## Mg2Au2Al3 (C2/m)
DFT-r2SCAN results
first-neighbor distance r(Au–Al): 2.54 Å
first-neighbor distance r(Mg–Au): 2.80 Å

## La3Nb8O24 (C2/m)
DFT-r2SCAN results
first-neighbor distance r(Nb–O): 1.91 Å
first-neighbor distance r(La–O): 2.57 Å

## K2MgB4N4H20 (I41/a)
DFT-r2SCAN results
first-neighbor distance r(N–H): 1.02 Å
first-neighbor distance r(B–H): 1.23 Å
first-neighbor distance r(Mg–N): 2.08 Å
first-neighbor distance r(K–H): 2.55 Å

## Ta7Nb5 (Cmmm)
DFT-r2SCAN results
closest Nb–Nb contact distance: 2.84 Å
first-neighbor distance r(Ta–Nb): 2.85 Å
closest Ta–Ta contact distance: 2.86 Å

## Y4CuGa (C2/c)
DFT-r2SCAN results
first-neighbor distance r(Y–Cu): 2.74 Å
first-neighbor distance r(Y–Ga): 2.98 Å

## Y12Ni6Pt (Im-3)
DFT-r2SCAN results
closest Ni–Ni contact distance: 2.36 Å
first-neighbor distance r(Y–Ni): 2.67 Å
first-neighbor distance r(Y–Pt): 3.37 Å

## arsenic triiodide (R-3)
r2SCAN+rVV10 results
first-neighbor distance r(As–I): 2.69 Å

## ordered Cs1.5Rb0.5MgBr4 (P-3m1)
r2SCAN+rVV10 results
first-neighbor distance r(Mg–Br): 2.43 Å
first-neighbor distance r(Rb–Br): 3.18 Å
first-neighbor distance r(Cs–Br): 3.42 Å